Simulation summary

crystal	space group	theory	result
rhombohedral Ag8MgCa3	R3m	DFT (r2SCAN)	minimum Ag–Ag interatomic distance 2.81 Å; Ca–Ag nearest-neighbor distance 3.19 Å; Mg–Ag nearest-neighbor distance 3.23 Å
YbOs2Al10	Cmcm	DFT (r2SCAN)	Os–Al nearest-neighbor distance 2.56 Å; minimum Al–Al interatomic distance 2.61 Å; Yb–Al nearest-neighbor distance 3.15 Å
Pt4Cu3Si	I4/mmm	DFT (r2SCAN)	Pt–Cu nearest-neighbor distance 2.56 Å; Pt–Si nearest-neighbor distance 2.56 Å
vacancy-ordered double perovskite potassium hexachlorotitanate(IV)	-	r²SCAN+rVV10	Ti–Cl nearest-neighbor distance 2.34 Å; K–Cl nearest-neighbor distance 3.42 Å
SrCrPa2O8	Cmmm	DFT (r2SCAN)	Cr–O nearest-neighbor distance 1.90 Å; Pa–O nearest-neighbor distance 2.14 Å; Sr–O nearest-neighbor distance 2.33 Å
monoclinic AgGeIrO6	C2/c	DFT (r2SCAN)	Ge–O nearest-neighbor distance 1.87 Å; Ir–O nearest-neighbor distance 1.91 Å; Ag–O nearest-neighbor distance 2.19 Å
tetragonal Ir2MgSc3	P4/mmm	DFT (r2SCAN)	Sc–Ir nearest-neighbor distance 2.74 Å; minimum Mg–Mg interatomic distance 3.13 Å
tetragonal La2S3 (lanthanum(III) sulfide)	I-42d	r²SCAN+rVV10	La–S nearest-neighbor distance 2.88 Å
SrPt2Ga	R-3m	DFT (r2SCAN)	Pt–Ga nearest-neighbor distance 2.55 Å; Sr–Pt nearest-neighbor distance 3.21 Å; Sr–Ga nearest-neighbor distance 3.29 Å
hexagonal Tc2Tm	P6_3/mmc	DFT (r2SCAN)	minimum Tc–Tc interatomic distance 2.57 Å; Tm–Tc nearest-neighbor distance 3.11 Å
tetragonal AuNi2Y5	I4/mcm	DFT (r2SCAN)	minimum Ni–Ni interatomic distance 2.68 Å; Y–Ni nearest-neighbor distance 2.85 Å; Y–Au nearest-neighbor distance 3.20 Å
monoclinic Ga3CoCa	C2/m	DFT (r2SCAN)	Co–Ga nearest-neighbor distance 2.39 Å; minimum Ga–Ga interatomic distance 2.40 Å; Ca–Ga nearest-neighbor distance 3.05 Å
cubic AlCs3H6	Fm-3m	DFT (r2SCAN)	Al–H nearest-neighbor distance 1.77 Å; Cs–H nearest-neighbor distance 2.83 Å
monoclinic RhNb8Ti2	C2/m	DFT (r2SCAN)	minimum Nb–Nb interatomic distance 2.77 Å; Nb–Rh nearest-neighbor distance 2.78 Å; Ti–Nb nearest-neighbor distance 2.81 Å
rhombohedral CdCa4Se5	R-3m	r²SCAN+rVV10	Cd–Se nearest-neighbor distance 2.86 Å; Ca–Se nearest-neighbor distance 2.95 Å
LiGeSbF6	P3	r²SCAN+rVV10	Ge–F nearest-neighbor distance 1.90 Å; Sb–F nearest-neighbor distance 1.96 Å; Li–F nearest-neighbor distance 1.99 Å
orthorhombic Pb6Sb2O13	Imm2	DFT (r2SCAN)	Sb–O nearest-neighbor distance 1.98 Å; Pb–O nearest-neighbor distance 2.13 Å
orthorhombic NiY2Si3	Fmmm	DFT (r2SCAN)	Ni–Si nearest-neighbor distance 2.21 Å; Y–Si nearest-neighbor distance 3.04 Å
triclinic C19H14O3	P-1	r²SCAN+rVV10	C–H nearest-neighbor distance 1.08 Å; C–O nearest-neighbor distance 1.22 Å; minimum C–C interatomic distance 1.37 Å
orthorhombic Al5Cu6La	Fddd	DFT (r2SCAN)	Cu–Al nearest-neighbor distance 2.49 Å; minimum Cu–Cu interatomic distance 2.51 Å; La–Cu nearest-neighbor distance 3.18 Å
Na4Bi3MnS8	R-3m	DFT (r2SCAN)	Mn–S nearest-neighbor distance 2.58 Å; Bi–S nearest-neighbor distance 2.81 Å; Na–S nearest-neighbor distance 2.85 Å
tetragonal BiSnIn5	P4/mmm	DFT (r2SCAN)	minimum In–In interatomic distance 3.18 Å; In–Sn nearest-neighbor distance 3.18 Å; In–Bi nearest-neighbor distance 3.25 Å
Mg2AuGe	P4/mmm	DFT (r2SCAN)	Mg–Au nearest-neighbor distance 2.82 Å; Mg–Ge nearest-neighbor distance 2.93 Å
PtAsP	P21/c	DFT (r2SCAN)	As–P nearest-neighbor distance 2.32 Å; Pt–P nearest-neighbor distance 2.38 Å